| Formula | Method | Remark | Energy relative to the P43212 structure [meV/atom] |
|---|---|---|---|
| R8 Ge | DFT (PBEsol) | doubtful: it includes the strain energy of another functional's geometry | 0.52 |